Simulation summary

1. KRbCa2AsSb (space group P4mm): MGGAC electron effective mass 0.77 m_e
2. Rh2Cu3 (space group I4/mmm), under 16 GPa pressure: r²SCAN density of states within about 0.2 eV of the Fermi level 0.841 states/eV per atom, spin polarisation near the Fermi level -39.12 %, largest spin moment on one atom 0.674 μB
3. CrB-type VB: PET-OMat-S (machine-learned potential) (remark: without LO-TO splitting) highest zone-center phonon 777 cm-1
4. TiPd5 (space group Cmmm): MACE-MPA-0 (machine-learned potential) volume 15.3 Å³/atom